Simulation summary

Formula & Symmetry & System & Method & Remark & Result \\
\hline
CO2 adsorbed on the bare (0001) facet of Ru & - & intact molecule, surface coverage 0.99 nm^-2 & r2SCAN+rVV10 & - & d_min(C_ads-Ru_surf) 2.08 angstrom; d_min(O_ads-Ru_surf) 2.12 angstrom; largest adsorption-induced change in C-O bond length 0.128 angstrom \\
free-standing Al2O3(100) (θ parent phase, C2/m, thickness of 6 cation layers) & - & indexing cell 11.8 × 2.9 × 5.6 Å, surface cell 2×1, HF coverage per face: 2 per 33 Å² & r2SCAN+rVV10 & not checked against measurements & average bond length in cation layer 1 from the surface (averaged over both surfaces) 1.815 angstrom; average bond length in cation layer 2 from the surface (averaged over both surfaces) 1.851 angstrom; average bond length in cation layer 3 from the surface (averaged over both surfaces) 1.850 angstrom \\
amorphous SiO2 surface bearing 4.1 OH per square nanometer & - & etch step (*O)Si(OH)3 + H2O(g) → *OH + Si(OH)4(g) (H2O breaking the last Si-O back bond; once the site has reacted with 2 H2O), initial d(Si-O) = 1.62, 1.63, 1.63, 1.63 Å at the reacting Si, 1.63 Å bond broken, cell area 1.45 nm² & HSE06-D3(BJ)//r2SCAN+rVV10 & r2SCAN+rVV10 missed its lab check on barriers; a higher saddle may lie on the way; one patch of a glass that a learned potential made; one site of one small amorphous model; the surface is metastable, as it has a lower form & intrinsic activation barrier (referenced to the adsorbed reactants) 1.68 eV; transition-state energy minus the sum of the isolated reactant energies 1.02 eV; backward activation energy Ea,b (adsorbed products as reference) 1.03 eV \\
single Na atom on unsupported 1H-phase WS2 monolayer with a W vacancy and three of the S atoms bonded to it also missing, cut from the upper face & - & - & RPBE on r2SCAN+rVV10 geometries & not checked against measurements & out-of-plane diffusion barrier across the sheet from the top side, from the landing site 1.70 eV; permeation barrier through the sheet from the lower side, relative to the adsorption site where the atom lands 1.70 eV \\
amorphous In-Ga-Zn oxide (In:Ga:Zn = 2:3:1) & - & O atom (bonded to 3 Ga; 3.64 Å from the defect) at interstitial H (charge +1; as a hydroxyl; nearest metals Ga at 2.4 Å, In at 2.4 Å, Zn at 2.5 Å, Ga at 2.6 Å and Ga at 2.9 Å) & DFT-r2SCAN & not checked against measurements; a learned potential made the glass; without the cell's charged background, about 0.2 eV higher per unit of positive charge; with the core hole its sign may differ & ΔEB(O 1s, initial state) with respect to the pristine-film O average 0.00 eV; O 1s binding energy shift in the initial-state approximation, relative to the same atom without the defect 0.03 eV \\
a shorted capacitor of polar (Pca21) Hf0.5Zr0.5O2 (001) between W(110) electrodes & - & 8 cation planes thick, ordered alloy, bcc W strained to fit the film, abrupt single-domain model, polarization counted from cubic fluorite, with Al in place of all the outermost cations and 1/2 O removed for each outermost cation at its top interface, polarized toward the top interface, planes counted from the interface that the polarization points away from & r2SCAN+rVV10 & not checked against measurements & average Bader charge of the cations in cation plane 1 2.44 e; average Bader charge of the cations in cation plane 2 2.67 e; average Bader charge of the cations in cation plane 3 2.67 e; average Bader charge of the cations in cation plane 4 2.67 e; average Bader charge of the cations in cation plane 5 2.67 e; average Bader charge of the cations in cation plane 6 2.67 e \\
low-density a-InGaZnO4 model with ρ = 4.75 g·cm⁻³ & - & O atom (bonded to 1 Ga and 2 Zn; to 1 In, 1 Ga and 2 Zn without the defect; 3.21 Å from the defect) at interstitial H (charge -1; as a hydroxyl; nearest metals Zn at 2.6 Å, In at 2.8 Å, In at 2.8 Å, Zn at 2.9 Å and Zn at 3.1 Å) & DFT-r2SCAN & not checked against measurements; a learned potential made the glass; it may ionize in a larger cell; metals trap two of the electrons, and in HSE06 such forms are almost never as stable as charge +1; without the cell's charged background, about 0.2 eV higher per unit of positive charge; with the core hole its sign may differ & ΔEB(O 1s, initial state) with respect to the pristine-film O average -0.92 eV; O 1s binding energy shift in the initial-state approximation, relative to the same atom without the defect -0.89 eV \\
CH2CNCH on Al/Ir-terminated IrAl(110) & - & - & RPBE//rev-vdW-DF2 & the same calculation in rev-vdW-DF2 missed its lab check & formation energy w.r.t. CH4(g) + NH3(g) + H2(g) 5.41 eV \\
antipolar orthorhombic (Pbca) Hf0.5Zr0.5O2 with Sc on 6.25% of the cation sites and compensating vacancies on 1.56% of the O sites & - & clamped to the polar phase's (001) plane at -2% biaxial strain, in its own lowest orientation, one quasi-random Hf15Zr15Sc2O63 cell & DFT-r2SCAN & not checked against measurements & calculated bandgap (counting any defect levels) 4.07 eV \\
Li-Hf co-doped wurtzite AlN with 4.17% Li and 8.33% Hf on the cation sites & - & fully relaxed, single Al42Hf4Li2N48 SQS & DFT-HSE06 & not checked against measurements & lattice parameter a 3.155 angstrom; c-axis lattice parameter 4.994 angstrom \\
the gas-phase dissociative electron attachment e⁻ + Sn(OtBu)4 → Sn(OtBu)3⁻ + OtBu & - & - & r2SCAN-D4//ωB97X-D3(BJ) & not checked against measurements & thermochemical threshold Eth(0 K) 0.24 eV \\
fluorinated rutile TiO2(110), with 5.2 terminal F and 5.2 bridging F per nm² & - & etch step *TiF2 + *O + HF(g) + HF(g) → *TiF2-F + *O-H + HF(g) (HF splitting its H-F bond over TiF2 and O, with a second HF as the proton's relay), at a site where one Ti atom starts bonded to O at 1.86, O at 1.90, O at 1.90, O at 2.02, F at 1.97, F at 1.97 Å, 1.15 nm² cell & HSE06-D3(BJ)//r2SCAN+rVV10 & not checked against measurements; other bonds change too; sensitive to the slab's thickness; the surface is metastable, as it has a lower form & ΔE (separated reactants → separated products, best site) -0.82 eV \\
clean molybdenum (110) surface & - & reaction C4H9S* → C4H8 + SH* at a full inhibitor layer of butanethiol (bound by BuSH → C4H9S* + ½ H2; 5.9 per nm²), 1.54 nm² surface unit cell & optB88-vdW//r2SCAN+rVV10 & r2SCAN+rVV10 missed its lab check on layers' densities and losses; a higher saddle may lie on the way & reaction barrier 1.65 eV; largest Ea from a path minimum 1.79 eV \\
N_O in amorphous In-Ga-Zn-O (In:Ga:Zn = 5:1:3) & - & fourfold O site in the pristine host with Zn at 2.10 Å and In at 2.10, 2.12 and 2.33 Å, EF = EC, ½N2 and ½O2 as references & HISS & a learned potential made the glass; not checked against measurements, and a related check on crystals missed; a single hole may be bound too weakly; one site in one model & E_f (q = 0) 5.16 eV \\
wurtzite GaN & P63mc & Sb on N's site, charge +2, spin 1, about C1 symmetry, nucleus: N with 4 Ga at 1.90 to 1.98 Å, 3.25 Å from the atom with the most spin, mean of 2 alike & DFT-HSE06 & the ground state is unsure & net p-electron spin within the atom's projector augmented-wave sphere 0.067 electrons \\
gas-phase dissociative ionization e⁻ + GeH3(NMe2) → GeH2(NMe2)⁺ + H + 2 e⁻ & - & - & B2GP-PLYP-D3(BJ)//ωB97X-D3(BJ) & not checked against measurements & thermochemical threshold Eth(0 K) 9.64 eV \\
w-Al0.75Sc0.25N:B with B at 4.17% of cation sites & - & zero pressure, one Al34Sc12B2N48 SQS, single-domain state & r2SCAN+rVV10 & this method missed its lab check & 33 component of the piezoelectric strain tensor d 14.6 pm/V; 31 component of the piezoelectric strain tensor d -5.4 pm/V; 15 component of the piezoelectric strain tensor d -1.9 pm/V; substrate-clamped piezoelectric response d33,f along c 8.93 pm/V \\
neutral Sb atom interacting with a neutral Lu atom in vacuum & - & lowest-energy state found, zero impact parameter, as a function of c.m. collision energy & scalar-relativistic MP2 & not checked against measurements & r_min at 1 eV 2.055 angstrom; r_min at 3 eV 1.962 angstrom; r_min at 10 eV 1.772 angstrom; r_min at 30 eV 1.529 angstrom; r_min at 100 eV 1.242 angstrom \\
single iodine solute atom on a substitutional site 2.2 Å below the (111) surface of iridium & - & - & r2SCAN+rVV10 on rescaled rev-vdW-DF2 geometries & the same calculation in rev-vdW-DF2 missed its lab check on pure metals & E_sub (I from HI(g) − ½H2(g), Ir to Ir(s)) 4.27 eV; energy change on moving the impurity to this site from an equivalent site 4.4 Å below the surface -0.51 eV \\
wurtzite AlN & P63mc & C on N's site next to a vacancy of Al, charge -1, spin 1/2, about Cs symmetry, nucleus: Al with 4 N at 1.86 to 1.89 Å, 1.89 Å from the atom with the most spin & DD-PBE0 on HSE06 geometries & this charge is never the stable one & e²qQ/h of ²⁷Al -4.46 MHz; net unpaired spin inside the atomic Voronoi polyhedron 0.002 electrons \\
gaseous SiCl2(SMe) & - & name: dichloro(methanethiolato)silicon & ωB97M-V//ωB97X-D3(BJ) & - & proportion of Si 3p character in the extra electron's orbital in the optimised anion structure 37 %; proportion of Si 3s character in the extra electron's orbital in the optimised anion structure 27 %; proportion of Cl 3p character in the extra electron's orbital in the optimised anion structure 20 %; proportion of S 3p character in the extra electron's orbital in the optimised anion structure 11 %; √⟨r²⟩ of the excess-electron orbital at the anion's equilibrium structure 2.0 angstrom \\
Yb-doped rocksalt AlN with 33.3% of the cation sites substituted & - & fully relaxed, single Al32Yb16N48 SQS & DFT-PBEsol & not checked against measurements & lattice parameter a 4.355 angstrom \\
H-passivated Si(100)-2×1 with each dimer atom bonded to one H & - & reaction [C4H9O3P]H* + Hf(NMe2)4 → [C4H9O3P]Hf(NMe2)3* + HNMe2 (Hf(NMe2)4 = tetrakis(dimethylamido)hafnium) at a full inhibitor layer of butylphosphonic acid (bound by BuPO3H2 + H* → PC4H10O3* + H2; 5.1 per nm²), less one molecule per cell,, supercell area 1.18 nm², p_gas = 10 Pa & transition-state theory on r2SCAN+rVV10 & not checked against measurements; with estimated vibrations & Arrhenius Ea of the reaction from the adsorbed state at 250 °C 1.19 eV; base-10 logarithm of the Arrhenius A factor for reaction from the adsorbed precursor state in s⁻¹ at 250 °C 9.2; common logarithm of the forward reaction rate coefficient (per second, from the adsorbed state) at 250 °C -2.3; common logarithm of the rate coefficient for the reverse process (per second) at 250 °C 4.9; log10 of the reaction probability per impingement at T = 250 °C -16.0 \\
Mg-Sn co-doped wurtzite AlN with 16.7% Mg and 16.7% Sn on the cation sites & - & fully relaxed, single Al32Mg8Sn8N48 SQS & DFT-PBEsol & - & static dielectric constant perpendicular to c at fixed strain 9.35; εzz (static, z ∥ c) at constant strain 11.04 \\